First-principles data

Within r2SCAN-D4//ωB97X-D3(BJ), the formation of ZrCl$_3$ and SiCl$_4$ from ZrCl$_4$ and SiCl$_3$ via gas-phase abstraction (remark: the same calculation in ωB97M-V missed its lab check on activation energies; the saddle lies below the separated products) is found to have a ΔH‡(298 K) relative to separated reactants on the doublet surface of 19.0 kJ/mol. the gas-phase reaction SiH3OCH(CH2N(CH3)2)(CH3) → CH3N(CH3)CH2C(CH3)O + SiH4 was studied in rev-vdW-DF2//PBE0-D3(BJ) (remark: the same calculation in ωB97M-V missed its lab check on main-group barriers), where its activation enthalpy at 298 K (one step) equals 224.9 kJ/mol. Within ωB97M-V//PBE0-D3(BJ), the gas-phase reaction MoO2Br2 + SiH4 → MoO2HBr + SiH3Br (remark: not checked against measurements) is found to have a ΔH‡ (298 K), one step, relative to separated reactants of 109.9 kJ/mol, a Δ‡G (one step, 298 K, 1 bar, from separated reactants) of 151 kJ/mol, a Δ‡G (one step, 500 K, 1 bar, from separated reactants) of 180 kJ/mol and a Δ‡G (one step, 700 K, 1 bar, from separated reactants) of 209 kJ/mol. Within r2SCAN-D4//PBE0-D3(BJ), the gas-phase reaction GeH3(CF3) → GeH2 + CHF3 (remark: the same calculation in ωB97M-V missed its lab check) is found to have an enthalpy of activation at 298 K (one step) of 231.2 kJ/mol. Within rev-vdW-DF2//ωB97M-V, the gas-phase reaction AlH2I → AlH + HI (remark: the same calculation in ωB97M-V missed its lab check on main-group barriers; the saddle lies below the separated products) is found to have an activation enthalpy at 298 K (one step) of 207.2 kJ/mol. the gas-phase reaction GaMe2(OEt) → GaHMe2 + MeCHO was studied in ωB97M(2)//PBE0-D3(BJ) (remark: not checked against measurements; the saddle lies below the separated products), where its enthalpy of activation at 298 K (one step) equals 131.7 kJ/mol. Within ωB97M(2)//PBE0-D3(BJ), the gas-phase reaction Zr(OMe)4 + H2S → Zr(OMe)3(SH) + MeOH (remark: not checked against measurements; the saddle lies below the separated products; the barrier from the reactants' complex may be much higher) is found to have a ΔH‡ (298 K), one step, relative to separated reactants of 13.4 kJ/mol. the gas-phase reaction Si(NMe2)4 + H2O → Si(NMe2)3(OH) + HNMe2 was studied in ωB97M-V//PBE0-D3(BJ) (remark: not checked against measurements; the barrier from the reactants' complex may be much higher), where its ΔH‡ (298 K), one step, relative to separated reactants equals 100.0 kJ/mol, its Δ‡G (one step, 298 K, 1 bar, from separated reactants) equals 148 kJ/mol, its Δ‡G (one step, 500 K, 1 bar, from separated reactants) equals 181 kJ/mol and its Δ‡G (one step, 700 K, 1 bar, from separated reactants) equals 213 kJ/mol.